Simulation summary

| crystal | symmetry | system | method | remark | result | measured |
|---|---|---|---|---|---|---|
| Sn2GaCuO6 | R3 | neutral antisite Cu on the Ga sublattice (Cu_Ga), relative to the pure elements, supercell of 40 atoms | SevenNet-l3i5 (machine-learned potential) | - | formation energy 2.4 eV | - |
| SnLaSe | I4/mmm | - | r2SCAN+SOC | doubtful: it includes the strain energy of another functional's geometry | formation energy -1.5 eV per atom | - |
| AlAuHf | P31m | neutral interstitial He atom (He_i), relative to the pure elements, supercell of 27 atoms | MS-PBEl | doubtful: it includes the strain energy of another functional's geometry | formation energy 2.9 eV | - |
| Ga2AgRh2 (100) surface | P4/mbm | 10.6 Å thick film | HSE06 | - | calculated band gap 0.0 eV | - |
| Ni4Cr | I4/m | - | r2SCAN | - | formation energy 0.1 eV per atom | - |
| Mg2SiO4 (dimagnesium silicate) | P-3m1 | substitutional As impurity at the Si site (As_Si), substitution level 1/6 | DD-PBE0 | doubtful | calculated widest gap near the Fermi level 3.572 eV | undoped Mg2SiO4 (forsterite, Pnma): band gap 8.7 eV (300 K, normal-incidence specular reflectance) |
| YbPtGe | Pnma | - | OFR2 | - | density of states within about 0.4 eV of the Fermi level 0.470 states/eV per atom | - |
| HfS2 (hafnium(IV) sulfide) | R-3m | freestanding sheet, layer count 2 | HSEsol | - | mean electron effective mass 0.41 electron masses | - |
| BiSbTe3 | - | freestanding sheet | r2SCAN | doubtful | electron affinity 4.3 eV | - |
| RhScLaSi2 | I-4m2 | neutral antisite Rh on the Sc sublattice (Rh_Sc), supercell size: 25 atoms | r2SCAN+rVV10 | - | density of states within about 0.4 eV of the Fermi level 0.403 states/eV per atom | - |
| FeZn | P4/mmm | (110) surface, 10.7 Å film | PET-OMat-S (machine-learned potential) | - | surface energy 1.6 J/m² | - |
| Cu3Ag2Co | P-3m1 | - | r2SCAN | - | formation energy 0.2 eV per atom | - |